Relaxed structures from a DFT study of interstitial N near the interface of SiO2 on Si3N4

They can include metastable forms and reference structures, such as a clean host or a free molecule. Learned potentials proposed many of the starting structures, and made any amorphous part.

A periodic cell (H22N163O150Si194, charge -1), relaxed in HSE06:
529
Lattice="11.3 11.3 0 -11.3 11.3 0 0.0291 0.0511 25.4063" pbc="T T T"
O -4.999 10.147 0.139
O 6.301 10.143 0.138
Si -4.436 8.626 0.241
Si 6.868 8.625 0.247
Si -8.083 9.731 0.306
Si 3.217 9.728 0.309
O -0.809 10.59 0.327
O 10.495 10.591 0.324
N 1.789 17.773 0.341
O -2.283 5.897 0.359
N 1.79 6.475 0.355
N -0.583 7.871 0.438
O -2.295 17.202 0.371
N -0.583 19.171 0.431
Si -1.666 2.262 0.698
Si -1.67 13.555 0.696
O 4.993 5.922 0.801
N -7.108 8.369 0.808
N 4.193 8.368 0.817
O 5.002 17.221 0.782
O -0.216 2.958 0.945
N 1.676 9.269 0.877
O -0.219 14.251 0.938
N 1.676 20.572 0.872
Si 1.153 2.034 1.064
N -7.522 11.147 1.087
N 3.779 11.146 1.08
Si 1.151 13.328 1.065
Si -5.175 16.102 1.094
Si 6.134 16.099 1.078
N -2.996 3.106 1.3
Si 3.479 3.841 1.337
Si -5.791 10.913 1.285
Si 5.51 10.914 1.281
N -3 14.401 1.296
Si 3.482 15.135 1.321
Si -1.292 6.619 1.415
Si -1.29 17.922 1.414
N -5.032 12.34 1.622
N 6.274 12.341 1.612
O 2.556 13.848 1.674
O -8.745 13.851 1.685
N -6.212 14.818 1.732
N 5.093 14.816 1.714
N -4.675 7.965 1.824
N 6.628 7.968 1.833
N -2.039 12.176 1.829
N 9.265 12.179 1.823
Si -0.682 11.134 1.886
Si 10.621 11.136 1.883
N -0.097 5.517 2.014
Si 1.522 6.142 1.979
N -0.097 16.814 2.003
Si 1.524 17.437 1.964
Si -3.526 12.903 2.08
Si 7.777 12.905 2.077
N 0.677 0.89 2.213
N 0.674 12.187 2.214
N 2.713 4.972 2.344
N 2.714 16.266 2.325
N -4.189 5.287 2.426
Si -6.269 8.418 2.373
Si 5.034 8.424 2.38
N -4.189 16.589 2.436
Si 1.303 9.2 2.575
Si 1.304 20.499 2.57
Si -5.781 13.459 2.726
Si 5.519 13.459 2.713
Si -3.267 3.899 2.812
N -0.319 9.775 2.85
N -6.097 10.058 2.798
N 5.203 10.064 2.796
Si -3.265 15.199 2.806
N -0.316 21.079 2.849
N -2.155 7.113 2.898
H -1.03 9.059 2.945
Si -7.544 11.024 2.885
Si 3.752 11.028 2.875
N -2.15 18.418 2.898
H -1.027 20.362 2.941
Si -3.911 6.927 2.954
Si -3.904 18.229 2.961
N 1.473 7.551 3.084
N 1.471 18.849 3.063
N 7.073 13.849 3.411
N -4.225 13.851 3.412
Si -0.325 4.629 3.47
H 3.612 6.913 3.483
N -8.919 10.191 3.507
N 2.381 10.192 3.503
Si -0.322 15.926 3.46
H 3.624 18.182 3.46
N -6.991 12.569 3.633
N 4.299 12.574 3.604
N 0.871 3.433 3.743
N -6.901 7.488 3.679
N 4.406 7.495 3.694
N 0.871 14.728 3.73
N -1.814 15.159 3.741
Si 0.705 1.702 3.827
N -1.814 3.856 3.75
Si 0.705 12.997 3.829
Si 2.378 15.539 3.838
Si 2.375 4.246 3.853
H -1.564 1.912 4.11
H -1.569 13.198 4.114
N -0.841 1.289 4.435
N -0.84 12.586 4.442
Si -1.656 6.724 4.538
Si -1.645 18.028 4.537
N -4.486 7.381 4.572
N 6.823 7.393 4.582
N -0.141 17.304 4.638
N 2.408 5.672 4.736
N -0.147 6.007 4.651
Si 1.339 6.925 4.734
N 2.416 16.971 4.707
Si 1.345 18.222 4.71
N 1.96 12.442 4.889
N -9.339 12.452 4.891
N 3.431 3.532 4.991
N 3.423 14.823 4.982
N -2.875 5.561 5.11
Si -9.411 10.728 5.093
Si 1.891 10.72 5.097
Si -7.776 13.169 5.104
Si 3.529 13.158 5.086
N -2.867 16.871 5.109
Si -6.069 7.202 5.155
Si 5.243 7.214 5.167
H -3.897 13.774 5.207
H 7.424 13.753 5.219
Si -2.28 4.031 5.471
Si -2.28 15.334 5.458
N 0.32 10.414 5.664
N 0.321 21.736 5.665
N -2.052 7.785 5.844
Si -1.019 11.618 5.781
Si 10.274 11.629 5.777
N -2.035 19.093 5.845
Si -3.532 6.853 5.921
Si -3.514 18.164 5.925
Si 3.309 4.995 5.962
N 4.869 5.67 6.02
N -3.249 14.027 5.96
N 8.072 14.009 5.97
Si 3.295 16.291 5.951
N 4.855 16.969 6.011
N 1.858 7.699 6.218
N 3.085 10.133 6.211
N -8.236 10.16 6.234
N 1.851 19.013 6.181
N -2.384 10.69 6.269
N 8.921 10.694 6.274
H -0.482 5.036 6.397
H 5.582 10.628 6.4
H -5.755 10.677 6.422
H -0.455 16.302 6.37
N -6.247 8.286 6.534
N 5.066 8.272 6.564
N 4.23 12.8 6.614
N -1.137 15.607 6.648
N -1.15 4.328 6.677
N -7.124 12.845 6.68
Si -7.957 8.533 6.774
Si 3.357 8.528 6.801
Si -2.016 9.092 6.891
Si 4.312 11.112 6.934
Si -2.003 20.401 6.891
Si -7.025 11.142 6.97
N -0.571 0.879 7.308
N -0.574 12.155 7.318
N 2.252 16.481 7.336
N 2.288 5.174 7.374
N -4.321 6.565 7.391
Si 0.341 10.639 7.373
Si -5.507 16.584 7.436
Si 5.769 16.572 7.44
N -4.296 17.867 7.399
Si 0.354 21.971 7.37
Si -3.834 13.798 7.554
Si 7.453 13.795 7.559
N 6.048 14.848 7.622
Si 1.837 6.796 7.747
N -3.616 9.172 7.726
N 7.702 9.172 7.744
Si -3.325 10.905 7.744
N -5.239 14.856 7.651
Si 1.814 18.104 7.719
Si -4.986 8.152 7.835
Si 7.991 10.91 7.755
Si 6.332 8.15 7.862
N -0.552 9.282 7.945
N -4.511 12.179 7.91
N 6.804 12.163 7.893
N -0.548 20.629 7.943
Si 4.644 13.833 8.039
N -9.674 11.536 8.141
N 1.63 11.495 8.102
Si -6.624 13.858 8.085
Si -1.058 15.1 8.242
N 0.579 3.178 8.281
Si -1.061 3.807 8.265
N 3.172 7.695 8.328
N 0.557 14.466 8.277
N 3.147 19.016 8.296
Si 0.519 1.514 8.417
Si 0.552 12.8 8.406
N -2.386 2.727 8.529
N -2.38 14.016 8.505
Si 1.958 4.074 8.634
Si 1.963 15.351 8.597
N 4.223 10.827 8.662
N -7.09 10.866 8.696
N 3.194 14.275 8.744
N 4.87 16.866 8.842
N 4.913 5.561 8.857
N 0.586 6.955 8.938
N -8.034 14.396 8.879
N 0.544 18.302 8.886
N -2.432 11.168 9.183
N 8.863 11.189 9.21
Si -5.638 11.686 9.233
Si 5.66 11.676 9.209
Si 0.243 8.613 9.296
Si 0.238 19.942 9.284
Si 4.308 7.035 9.447
Si -7.014 7.057 9.414
N -5.694 8.185 9.44
Si -8.709 10.991 9.428
Si 2.594 10.979 9.399
N 5.624 8.17 9.477
N -1.077 4.87 9.608
Si -1.877 12.757 9.573
Si 9.398 12.78 9.617
N 5.104 13.164 9.629
N -1.109 16.199 9.554
H 5.079 16.223 9.6
H -6.009 16.304 9.614
N -6.203 13.175 9.705
N 1.693 9.55 9.849
N 1.694 20.872 9.86
N -0.214 1.283 9.979
N -0.205 12.554 9.961
H -1.952 16.179 10.106
N 1.695 16.229 10.064
Si 0.227 17.082 10.138
N 1.723 4.848 10.166
H -1.921 4.854 10.159
Si 0.256 5.752 10.205
N -4.834 10.672 10.3
N 6.45 10.686 10.325
Si -7.733 13.611 10.414
Si 3.619 13.567 10.449
N 2.389 12.276 10.603
Si -3.244 11.195 10.679
Si 8.039 11.199 10.704
N -8.888 12.311 10.666
Si -5.434 9.159 10.835
N -0.384 8.69 10.891
Si 5.867 9.172 10.86
N -0.394 20.017 10.876
N 3.877 6.517 11.04
H -2.486 7.047 11.029
N -2.834 12.883 10.98
N 8.456 12.885 11.03
N 3.826 17.908 10.997
H -2.501 18.383 11.006
Si 0.696 12.165 11.349
N 3.733 15.026 11.253
Si 2.897 16.441 11.265
Si 0.665 0.874 11.374
Si 2.943 5.04 11.353
Si 1.189 9.226 11.456
Si 1.175 20.529 11.458
N -7.624 14.786 11.712
Si -1.317 18.857 11.735
N -0.117 6.263 11.838
Si -1.317 7.546 11.763
N -0.127 17.577 11.791
O -4.246 8.758 11.903
O 7.043 8.779 11.942
N -6.822 9.21 11.917
N 4.494 9.211 11.955
N 8.715 10.745 12.244
N -2.581 10.765 12.23
Si -7.54 7.681 12.315
Si 3.783 7.666 12.325
N -10.339 10.692 12.273
N 0.974 10.684 12.274
N 4.016 13.94 12.25
N 2.053 8.029 12.402
N 2.028 19.346 12.413
Si 9.125 12.444 12.521
Si -2.18 12.478 12.488
N -0.482 1.6 12.607
N -0.476 12.911 12.597
O 2.226 16.73 12.731
O 2.247 5.429 12.781
Si 1.167 6.628 12.928
O -5.69 16.035 12.924
Si 1.149 17.923 12.908
Si -3.847 9.939 12.992
Si 7.444 9.952 13.037
N -5.192 11.07 13.037
O 5.569 15.952 13.046
N 6.128 11.132 13.16
N -1.693 8.157 13.316
Si -6.674 10.262 13.32
Si -6.761 14.833 13.254
N -1.654 19.442 13.304
Si 4.651 10.28 13.376
H -1.12 8.963 13.539
O -8.031 11.128 13.537
H -1.107 20.268 13.514
O 3.279 11.103 13.586
O -5.87 13.544 13.592
Si 4.697 14.647 13.602
N -6.636 7.066 13.74
O -3.232 12.947 13.666
N 4.679 7.054 13.75
Si -9.595 10.748 13.8
Si 1.71 10.749 13.804
O 8.184 12.861 13.784
O -3.808 18.001 13.834
Si -5.307 5.937 13.917
O -3.858 6.739 13.855
Si -5.272 17.256 13.896
Si -4.76 12.452 13.952
Si 0.15 1.899 14.143
Si 0.152 13.203 14.143
O 1.245 3.076 14.173
Si 6.675 12.405 14.209
O 1.214 14.404 14.272
O 5.717 13.65 14.353
O 0.834 6.884 14.505
Si -2.903 7.914 14.501
O 0.837 18.175 14.496
Si -2.855 19.178 14.482
O 3.628 3.736 14.628
N -3.722 9.428 14.64
O -10.367 11.869 14.636
O 0.941 11.875 14.628
O 1.479 9.43 14.685
N 7.591 9.353 14.652
O 1.491 20.733 14.683
O 3.649 15.056 14.844
N 4.888 9.534 14.94
N -6.439 9.557 14.898
O -0.965 2.242 15.238
Si -6.777 7.926 15.234
Si 4.523 7.907 15.242
O -1.021 13.453 15.215
O -5.073 16.459 15.306
Si 2.266 3.292 15.422
O -5.077 5.207 15.358
Si 1.525 8.022 15.449
Si 1.526 19.315 15.439
O -4.875 11.832 15.464
Si 2.259 14.582 15.513
Si -4.995 10.192 15.618
Si 6.355 10.06 15.707
O 6.646 11.658 15.655
O 3.046 7.628 15.807
O 3.049 18.943 15.807
O -2.207 7.712 15.945
O -2.172 18.983 15.932
O 5.624 7.369 16.331
O 2.405 13.146 16.314
O -8.873 13.18 16.262
O 1.532 4.369 16.447
O -5.691 7.42 16.358
O 1.524 15.643 16.55
Si -4.987 5.996 16.747
Si -4.969 17.247 16.707
Si -1.016 2.007 16.826
Si -1.047 13.255 16.808
O -0.823 5.759 16.852
O 0.829 8.21 16.888
O -0.819 17.045 16.866
O 0.826 19.521 16.875
Si -2.017 6.773 17.244
O -5.115 9.97 17.233
O -2.542 12.816 17.166
O 8.785 12.884 17.163
Si -2.009 18.06 17.241
O 0.098 0.942 17.281
O 6.156 9.816 17.318
O 0.078 12.217 17.3
Si 0.231 4.669 17.414
O -3.503 6.122 17.396
Si -9.597 12.181 17.376
Si 1.683 12.158 17.414
O -3.493 17.391 17.359
O 1.977 10.54 17.502
O -9.324 10.557 17.489
Si 0.192 15.93 17.452
O -0.655 3.348 17.615
O -0.722 14.618 17.579
O -5.836 16.387 17.721
O 5.454 16.425 17.763
Si 1.226 9.22 18.105
Si 1.221 20.532 18.091
O -6.603 14.071 18.398
O 4.657 14.08 18.394
Si -3.314 13.073 18.549
Si 7.973 13.064 18.534
Si 5.852 10.718 18.636
Si -5.447 10.758 18.612
O -4.01 14.536 18.584
O 7.247 14.511 18.591
O -1.652 18.81 18.649
O -1.632 7.504 18.654
O -0.193 9.674 18.746
O 6.878 11.932 18.666
O -4.455 11.994 18.728
O -9.021 12.845 18.741
Si -5.485 15.192 18.731
Si 5.784 15.193 18.735
O -0.204 20.979 18.729
O -6.905 11.442 18.761
O 4.411 11.443 18.772
O 2.26 12.804 18.789
O 0.639 5.131 18.896
O 0.545 16.386 18.945
Si -7.459 12.917 19.143
O 2.103 8.372 19.201
Si 3.831 12.91 19.152
O 2.09 19.679 19.194
Si -1.316 8.829 19.548
Si -1.322 20.135 19.542
O -2.244 12.792 19.718
O 9.039 12.787 19.71
O -2.73 9.567 19.777
O 8.563 9.565 19.793
O -5.253 9.821 19.925
O 6.035 9.835 19.989
O 3.853 6.557 20.218
O -5.536 15.927 20.163
O 5.739 15.903 20.182
O 3.84 17.854 20.221
Si 0.761 4.968 20.496
Si 2.52 7.458 20.489
Si 0.735 16.26 20.534
Si 2.507 18.759 20.483
O 1.858 3.801 20.719
O -7.372 13.381 20.686
O 3.931 13.388 20.693
O 1.84 15.097 20.74
Si -3.924 9.829 20.854
Si 7.383 9.834 20.885
O 1.324 17.727 20.948
O 1.337 6.427 20.951
O -0.691 20.039 21.049
Si 4.859 5.603 21.078
O -0.699 8.729 21.059
Si 4.842 16.896 21.085
Si -2.328 12.277 21.247
Si 8.977 12.284 21.242
O -0.629 4.538 21.273
O -0.645 15.84 21.328
Si 3.146 3.229 21.509
O -3.63 11.31 21.497
O 7.682 11.318 21.518
Si 3.138 14.526 21.517
O -1.059 11.347 21.611
O 10.249 11.357 21.6
O 2.886 8.449 21.727
O 2.878 19.753 21.719
O -2.321 2.403 22.027
O 4.018 4.523 21.951
O -5.501 6.516 21.981
O 5.807 6.522 21.983
O -4.033 8.698 22.006
O 7.288 8.699 22.036
O -2.335 13.689 22.045
O 3.995 15.827 21.967
Si -0.462 9.943 22.139
Si -0.458 21.251 22.132
Si -1.247 3.552 22.447
O 1.116 10.247 22.364
O -10.181 10.258 22.363
Si -1.262 14.834 22.48
O 2.661 13.749 22.825
O -8.632 13.764 22.823
Si -4.491 7.394 22.875
Si 6.818 7.389 22.888
O -0.006 2.689 22.994
Si -9.113 9.203 22.962
Si 2.187 9.197 22.967
O -0.017 13.968 23.013
O -3.208 6.486 23.281
O -3.207 17.768 23.289
O -1.167 9.456 23.503
O -1.167 20.764 23.496
Si 1.412 2.946 23.683
O -1.966 4.333 23.674
Si 1.407 14.232 23.688
O -1.982 15.606 23.712
O 1.455 4.624 23.75
O 1.274 8.14 23.798
O 1.449 15.911 23.751
O 1.272 19.448 23.792
O 3.675 6.544 24.018
O 3.671 17.845 24.008
O -8.083 9.828 24.06
O 3.216 9.821 24.063
Si -2.961 5.361 24.433
N -5.192 7.786 24.388
N 6.113 7.776 24.401
Si -2.971 16.652 24.451
Si 2.536 5.508 24.593
Si 2.535 16.802 24.581
H -1.759 1.839 24.729
H -1.768 13.119 24.733
O 1.502 1.895 24.912
O 1.501 13.179 24.915
O -4.37 4.763 25.016
O -4.384 16.063 25.031
Si -6.597 7.165 25.132
Si 4.705 7.164 25.144
Si -1.345 9.269 25.093
Si -1.343 20.572 25.087
O 3.347 4.24 25.195
O 3.353 15.537 25.179
Si 1.071 7.993 25.389
O -2.864 8.884 25.351
O 8.439 8.887 25.351
Si 1.073 19.293 25.383
